DFT results

With r2SCAN+rVV10 with HSE06 band edges, we obtain for the Pd(100)/h-BN monolayer contact an n-SBH of 2.829 eV and a p-SBH of 2.792 eV.
With r2SCAN+rVV10 with HSE06 band edges, we obtain for TaSb2(001) (C2/m)/AgAlSe2(101) (I-42d) (remark: this method failed a lab check: a barrier's change between two metals on one substrate) an n-SBH of 0.74 eV and a p-SBH of 1.57 eV.
Calculations on YCu5(10-10) (P6/mmm)/Ge(100) (Fd-3m) with r2SCAN+rVV10 with HSE06 band edges (remark: this method failed a lab check: a barrier's change between two metals on one substrate) yield an n-SBH of 0.62 eV and a p-SBH of 0.05 eV.
Calculations on NiSi2 on a Si(110) substrate, with Sb segregated at the interface with r2SCAN with HSE06 band edges (remark: this method failed its lab check) yield an n-SBH of 0.27 eV and a p-SBH of 0.85 eV.
With r2SCAN with HSE06 band edges, we obtain for ZrIr3 on an AlSb(110) substrate (remark: this method failed its lab check) an n-SBH of 1.08 eV and a p-SBH of 0.49 eV.
With r2SCAN+rVV10 with HSE06 band edges, we obtain for Cu3Al(100) (Pmmn)/GdGaO3(110) (Pnma) (remark: this method failed a lab check: a barrier's change between two metals on one substrate; 4f levels left out) an n-SBH of 2.13 eV and a p-SBH of 3.69 eV.
With r2SCAN+rVV10 with HSE06 band edges, we obtain for AlTi4N3(0001) (P63/mmc)/AlP(111)A (F-43m) (remark: this method failed a lab check: a barrier's change between two metals on one substrate) an n-SBH of 0.68 eV and a p-SBH of 1.59 eV.
Calculations on Er3Si5(11-21)/Si(001) interface with As substituted for Si (1.69×10¹⁴ per cm²) with r2SCAN (remark: a lone dopant may differ; an idealized interface; this method failed its lab check) yield an electron SBH of 0.54 eV and a hole Schottky barrier height of 0.24 eV.
Calculations on Ti3Se4(11-20) (P63/m)/TiS2(0001) (P-3m1) with r2SCAN+rVV10 with HSE06 band edges (remark: this method failed a lab check: a barrier's change between two metals on one substrate) yield an n-SBH of 0.25 eV and a p-SBH of 0.37 eV.
Calculations on monolayer SnS on Sc(10-10) with r2SCAN+rVV10 with HSE06 band edges (remark: the sheet didn't stay whole; this method failed a lab check: a barrier's change between two contacts, against spectra) yield an n-SBH of 0.801 eV and a p-SBH of 1.337 eV.
With r2SCAN+rVV10 with HSE06 band edges, we obtain for Ti-terminated CaTiO3(010) covered by Ir(111) an n-SBH of 0.91 eV.
With r2SCAN+rVV10 with HSE06 band edges, we obtain for Ni(100) (Fm-3m)/YTaO4(11-1) (P2/c) (remark: this method failed a lab check: a barrier's change between two metals on one substrate) an n-SBH of 1.70 eV and a p-SBH of 3.93 eV.